{"compound": "FeYAsS", "space_group": "P4/nmm", "method": "DFT-PBE", "formation energy from the elements [eV/atom]": -0.91}
{"compound": "CaGe2O5", "space_group": "P-1", "method": "MACE-MPA-0 (machine-learned potential)", "remark": "doubtful", "formation energy from the elements [eV/atom]": -2.24}
{"compound": "ordered Cd0.25Zn0.75O", "space_group": "#8", "method": "MACE-MPA-0 (machine-learned potential)", "formation energy from the elements [eV/atom]": -1.44}
{"compound": "AlIn2Sb2As", "space_group": "#156", "method": "r2SCAN+rVV10", "remark": "doubtful: it includes the strain energy of another functional's geometry", "formation energy from the elements [eV/atom]": -0.26}
{"compound": "PdTa2S3Se3", "space_group": "Cm", "method": "DFT-r2SCAN", "remark": "doubtful: it includes the strain energy of another functional's geometry", "formation energy from the elements [eV/atom]": -0.88}
{"compound": "AlCoMnSi", "space_group": "#216", "method": "MACE-MPA-0 (machine-learned potential)", "formation energy from the elements [eV/atom]": -0.45}
{"compound": "PbGe5", "space_group": "#4", "method": "SCAN", "formation energy from the elements [eV/atom]": 0.21}
{"compound": "SnSrSe2", "space_group": "#166", "method": "LAK", "remark": "doubtful: it includes the strain energy of another functional's geometry", "formation energy from the elements [eV/atom]": -1.26}
{"compound": "HfZrTi2N4O2", "space_group": "P1", "method": "SevenNet-l3i5 (machine-learned potential)", "formation energy from the elements [eV/atom]": -2.02}
{"compound": "Al8Cu2RhCo", "space_group": "#89", "method": "PET-OMat-S (machine-learned potential)", "formation energy from the elements [eV/atom]": -0.35}
{"compound": "ordered CdTe0.25Se0.75", "space_group": "#215", "method": "DFT-PBE", "formation energy from the elements [eV/atom]": -0.58}
{"compound": "NbTiN2", "space_group": "#25", "method": "PET-OMat-S (machine-learned potential)", "formation energy from the elements [eV/atom]": -1.32}